Simulation summary

r²SCAN with the gap of HSE06, with independent particles run on CdZn3Mn4S8 [P-4] finished: film's extinction coefficient k at 193 nm = 1.18, film's refractive index n at 193 nm = 2.25
r²SCAN, with independent particles run on half-Heusler MnIrSn finished: film's extinction coefficient k at 193 nm = 1.64, film's refractive index n at 193 nm = 1.55, thickness for an optical density of 3 at 193 nm = 66 nm
r²SCAN with the gap of HSE06, with independent particles run on SiSe2 [I-42d, tetragonal] finished: film's extinction coefficient k at 193 nm = 0.99, film's refractive index n at 193 nm = 1.98
r²SCAN with the gap of HSE06, with independent particles run on YIrH6 [R-3m, rhombohedral] finished: film's extinction coefficient k at 193 nm = 1.75, film's refractive index n at 193 nm = 2.10
r²SCAN with the gap of HSE06, with independent particles run on ordered In0.5Ga0.5N [Pna2_1, orthorhombic] finished: film's extinction coefficient k at 193 nm = 1.15, film's refractive index n at 193 nm = 2.51
r²SCAN, with independent particles run on MoReSi2 [P2_1, monoclinic] finished: film's extinction coefficient k at 193 nm = 2.31, film's refractive index n at 193 nm = 2.94, thickness for an optical density of 3 at 193 nm = 43 nm
r²SCAN, with independent particles run on MnNi4Al3 [Im-3m, cubic] finished: film's extinction coefficient k at 193 nm = 1.95, film's refractive index n at 193 nm = 1.79, thickness for an optical density of 3 at 193 nm = 55 nm
r²SCAN+rVV10 with the gap of HSE06, with independent particles run on BiWSbO6 [Pca2_1, orthorhombic] finished: film's extinction coefficient k at 193 nm = 1.83, film's refractive index n at 193 nm = 2.51
r²SCAN, with independent particles run on Ta3B2C [Cmmm, orthorhombic] finished: film's extinction coefficient k at 193 nm = 2.10, film's refractive index n at 193 nm = 2.18
r²SCAN, with independent particles run on HfPt15In2Sn2 [P4/mmm, tetragonal] finished: film's extinction coefficient k at 193 nm = 1.92, film's refractive index n at 193 nm = 1.83, thickness for an optical density of 3 at 193 nm = 56 nm
r²SCAN, with independent particles run on Sn5Se7 [C2/m, monoclinic] finished: film's extinction coefficient k at 193 nm = 1.99, film's refractive index n at 193 nm = 1.16, thickness for an optical density of 3 at 193 nm = 56 nm
r²SCAN with the gap of HSE06, with independent particles run on NaSbN2 [R3m, rhombohedral] finished: film's extinction coefficient k at 193 nm = 1.40, film's refractive index n at 193 nm = 3.16
r²SCAN, with independent particles run on Mg6Cu2Zn [Immm, orthorhombic] finished: film's extinction coefficient k at 193 nm = 1.49, film's refractive index n at 193 nm = 0.31
r²SCAN+D4 with the gap of HSE06, with independent particles run on Cd2Te3I2Br2 [P2_1/m, monoclinic] finished: film's extinction coefficient k at 193 nm = 1.16, film's refractive index n at 193 nm = 2.04
r²SCAN with the gap of HSE06, with independent particles run on Cs3Y2ScSe3S3 [Cm, monoclinic] finished: film's extinction coefficient k at 193 nm = 1.21, film's refractive index n at 193 nm = 2.37
r²SCAN with the gap of HSE06, with independent particles run on K14TlY10Sc5S30 [C2, monoclinic] finished: film's extinction coefficient k at 193 nm = 1.16, film's refractive index n at 193 nm = 2.20
r²SCAN with the gap of HSE06, with independent particles run on SrCaSbBr [R3m, rhombohedral] finished: film's extinction coefficient k at 193 nm = 1.47, film's refractive index n at 193 nm = 1.70
r²SCAN+U with the gap of HSE06, with independent particles run on Al2CrTi2O8 [Pc, monoclinic] finished: film's extinction coefficient k at 193 nm = 0.84, film's refractive index n at 193 nm = 2.29
r²SCAN+rVV10 with the gap of HSE06, with independent particles run on In2GaN3 [Cmc2_1, orthorhombic] finished: film's extinction coefficient k at 193 nm = 1.20, film's refractive index n at 193 nm = 2.42
r²SCAN+rVV10 with the gap of HSE06, with independent particles run on AgCu2TaSe4 [P-42m] finished: film's extinction coefficient k at 193 nm = 1.05, film's refractive index n at 193 nm = 2.25
r²SCAN with the gap of HSE06, with independent particles run on SrBi2O4 [C2/m, monoclinic] finished: film's extinction coefficient k at 193 nm = 1.18, film's refractive index n at 193 nm = 2.23
r²SCAN, with independent particles run on FePdP [P-62m, hexagonal] finished: film's extinction coefficient k at 193 nm = 1.90, film's refractive index n at 193 nm = 2.26
r²SCAN, with independent particles run on TiMoSb3 [P-4c2, tetragonal] finished: film's extinction coefficient k at 193 nm = 2.70, film's refractive index n at 193 nm = 1.25, thickness for an optical density of 3 at 193 nm = 40 nm
r²SCAN, with independent particles run on Mg3InN [Pm-3m, cubic] finished: film's extinction coefficient k at 193 nm = 1.92, film's refractive index n at 193 nm = 0.82